Computed values

- Zn₂EuAs₂ in P3̄m1, trigonal: DFT-PBEsol ρ (I ∥ a) at 300 K 27 μΩ-cm, resistivity parallel to c at 300 K 100 μΩ-cm